PBEsol gives CoNi3Ge2Si2 in Pm a formation energy of -0.48 eV/atom.
MACE-MPA-0 (machine-learned potential) gives VSnSe4 in P3m1 (remark: doubtful: it includes the strain energy of another functional's geometry) a formation energy of -0.42 eV/atom.
PBE+D2 gives In4GaAl2Sb7 in R3m (remark: doubtful: it includes the strain energy of another functional's geometry) a formation energy of 0.10 eV/atom.
PBEsol predicts that HgGe4S5 in I4/mmm has a formation energy of -0.23 eV/atom.